Crystal  System  Theory  Remark  Nuclear quadrupole coupling constant C_Q of ¹⁷O [MHz]
Ga-Zn-O in the amorphous phase (Ga:Zn at. ratio 1:5)  O atom (bonded to 4 Zn; 3.23 Å from the defect) at an O vacancy with one H 2.3 Å away (charge -1; as H on metal; the missing O was bonded to 1 Ga and 3 Zn; the metals nearest to the vacant site are Zn at 1.3 Å, Ga at 1.5 Å, Zn at 2.0 Å, Zn at 2.4 Å and Zn at 3.5 Å)  HSE06 on r²SCAN geometries  such values missed their lab check; a learned potential made the glass; metals trap two of the electrons, and in HSE06 such forms are almost never as stable as charge +1; the sign means little, as η is near 1  -1.78